DFT results

Task: estimate the r2SCAN result for the Ag(Pd) defect in AlAu₄Pd (#38) (site fraction 1/6).
Answer: average DOS within approximately ±0.4 eV of the Fermi level 0.320 states/eV per atom